{"compound": "NiInSn", "space_group": "I4/mmm", "system": "using the NiAuSn cell parameters", "method": "DFT-PBEsol", "average DOS within approximately ±0.2 eV of the Fermi level [states/eV per atom]": 0.350}
{"compound": "Ba2CoAuN", "space_group": "P4/mmm", "system": "P = 4.5 GPa", "method": "r2SCAN+rVV10", "average DOS within approximately ±0.2 eV of the Fermi level [states/eV per atom]": 0.409}
{"compound": "NaIrF6", "space_group": "R-3", "method": "DFT-PBEsol", "remark": "doubtful: it relaxed to a cell whose proportions differ from the given one's by over 8%", "average DOS within approximately ±0.2 eV of the Fermi level [states/eV per atom]": 0.959, "spin polarization ratio near the Fermi energy [%]": -100, "largest atomic spin magnetic moment [μB]": 0.994}
{"compound": "MgRuGa", "space_group": "Pmmm", "method": "LDA (VWN)", "average DOS within approximately ±0.2 eV of the Fermi level [states/eV per atom]": 0.576, "mean magnitude of the group velocity on the Fermi surface [10⁵ m/s]": 4.463}
{"compound": "Hf2Zn", "space_group": "I4/mmm", "method": "DFT-r2SCAN", "average DOS within approximately ±0.2 eV of the Fermi level [states/eV per atom]": 0.653, "mean magnitude of the group velocity on the Fermi surface [10⁵ m/s]": 4.215, "polarization-averaged intraband plasma energy [eV]": 4.316, "ab-plane unscreened plasma frequency [eV]": 4.738, "c-axis unscreened plasma energy [eV]": 3.314, "⟨ρλ⟩ (orientational average) [10⁻¹⁶ Ω m²]": 12.76}
{"compound": "Nb4AsP3", "space_group": "C2", "system": "(001) in-plane biaxial strain of -0.75%", "method": "mBEEF", "average DOS within approximately ±0.2 eV of the Fermi level [states/eV per atom]": 0.105}
{"compound": "TaPtNi2", "space_group": "I4/mmm", "method": "DFT-r2SCAN", "average DOS within approximately ±0.2 eV of the Fermi level [states/eV per atom]": 0.370, "mean magnitude of the group velocity on the Fermi surface [10⁵ m/s]": 4.665}
{"compound": "ZrGe2CuN", "space_group": "P4/mmm", "method": "DFT-r2SCAN", "average DOS within approximately ±0.2 eV of the Fermi level [states/eV per atom]": 0.320}
{"compound": "Ti2PtSi2", "space_group": "P4/mbm", "method": "DFT-HSE06", "average DOS within approximately ±0.2 eV of the Fermi level [states/eV per atom]": 0.402}
{"compound": "Sc3CuIn2Al3", "space_group": "P-62m", "method": "HSE12", "average DOS within approximately ±0.2 eV of the Fermi level [states/eV per atom]": 0.390}
{"compound": "MgZr3", "space_group": "P-6m2", "method": "WC", "average DOS within approximately ±0.2 eV of the Fermi level [states/eV per atom]": 0.885, "mean magnitude of the group velocity on the Fermi surface [10⁵ m/s]": 3.342}
{"compound": "AuPd2Sn2Sb", "space_group": "R-3m", "method": "DFT-HSE06", "remark": "doubtful", "average DOS within approximately ±0.2 eV of the Fermi level [states/eV per atom]": 0.362}